Computed values

1. ordered Hf0.5Ti0.5Ag5 (I4/mmm, no. 139), uniaxial [001] strain of +0.5%: HSE06 electronic density of states near the Fermi level (within about 0.4 eV) 0.471 states/eV per atom, E(ε) − E(0) 0.116 meV/atom, axial stress under uniaxial loading (tensile positive) 0.284 GPa
2. Mo3O8Ta (R-3, no. 148), at the lattice parameters of TaRu3O8: HSE06 (remark: doubtful: the result may have an error that comes from the set-up or the analysis) largest single-site spin moment (m_max) 1.513 μ_B
3. MgCdHgS3 (C2221): r2SCAN average volume per atom 25 Å³/atom
4. CsBiTe2 (R3m): HSE06 average volume per atom 41 Å³/atom
5. RhAl2Cu2 (P4/m), -0.5% biaxial strain in the (001) plane: LDA (VWN) electronic density of states near the Fermi level (within about 0.2 eV) 0.409 states/eV per atom
6. F6GeZn (P-31c, no. 163): r2SCAN average volume per atom 11 Å³/atom
7. POI3 (Pmn21): r2SCAN+D4 (remark: doubtful) electron effective mass m* 2.84 mₑ
8. Al3GeSc2Si (P-1, no. 2), P-1 ordered phase, 100% dissimilar pairs: PBEsol ΔHf -0.6 eV per atom
9. CrV3 (P4/nmm, no. 129): LDA average volume per atom 12 Å³/atom
10. AlB4Mn2Ta (Pmmm, no. 47): r2SCAN longitudinal wave speed cL in a polycrystal 7.101 km/s, transverse sound velocity vt of the polycrystalline aggregate 4.241 km/s, Debye temperature from elastic constants 657.5 K
11. AuFeY2 (P4/mmm, no. 123), (001) plane strained biaxially by +1.5%: PBEsol relative change in the (001) interplanar spacing -1.512 %
12. O5Pd2Y2 (P4_2/m, no. 84): PBEsol elastic stiffness coefficient c13 108.2 GPa, elastic stiffness coefficient c33 333.7 GPa, elastic stiffness coefficient c44 34.35 GPa, isotropic Poisson ratio (VRH) 0.355, longitudinal wave speed cL in a polycrystal 5.640 km/s, transverse sound velocity vt of the polycrystalline aggregate 2.673 km/s